DFT results

| Formula | Space group | Method | Mixing energy relative to In4N2PAs and Al4N2PAs in the I-4 structure [meV per atom] |
|---|---|---|---|
| AlIn3N2PAs | P1 | LDA | -7.490 |